Simulation summary

compound, symmetry, theory, result
monoclinic Zn2Ga2SbAsTe2, #6, r2SCAN+rVV10, E_f -0.4 eV per atom
tetragonal CrTaMo2O10, #85, r2SCAN+U, V/N 13 Å³/atom